Simulation summary

AMSET in r2SCAN gives zinc tin oxide (Zn₂₆SnO₂₇) [F4̄3m, No. 216] (temperature: 300, carriers: electrons, doping: 19) an electron mobility at room temperature (AMSET) of 11 cm2/V·s, an AMSET thermopower at n = 10¹⁹ cm⁻³ and T = 300 K of -441 uV/K and an AMSET power factor at room temperature and optimal electron doping of 29.6 μW/(cm K²).